Computed values

1. chalcopyrite ZnSiAs2 [I-42d]: AMSET without the carriers' screening of phonons (r2SCAN's bands fitted to HSE06's, with spin-orbit coupling) AMSET peak σS² along the most favourable axis divided by σS² along the least favourable axis at equal n-type doping and 600 K 1.2, (S²σ)_max along the best-performing axis (n-type, T = 600 K, AMSET) 85.1 μW/(cm K²), n-type electrical conductivity from AMSET at a carrier density of 10¹⁹ cm⁻³ and T = 600 K 190 S/cm, AMSET carrier mobility at an n-type doping level of 10¹⁹ cm⁻³ and T = 600 K 119 cm² V⁻¹ s⁻¹